DFT results

| crystal | case | functional | remark | +2/+1 CTL referenced to the VBM of amorphous InGaZnO4 [eV] | +2/0 CTL referenced to the VBM of amorphous InGaZnO4 [eV] |
|---|---|---|---|---|---|
| oxygen vacancy (V_O) close to the interface between amorphous Al2O3 and amorphous InGaZnO4 | 1.2 angstroms inside the Al2O3 (amorphous) from interface 1 | r²SCAN | one site in one model; one charge is only metastable; the defect moves or rebonds away from this site; includes a wider rearrangement of the stack; a lower structure may be missing; the same calculation in HSE06 missed its lab check | 3.30 | 2.41 |